DFT results

* 4H-silicon carbide, P replacing Si neighboring Al replacing Si, 4H polytype, charge 0, on the Si site with 4 C at 1.88 to 1.89 Å, atom: P with 4 C at 1.77 to 1.83 Å, part of the defect: r2SCAN meta-GGA Bader charge of P (ground state) 2.36 e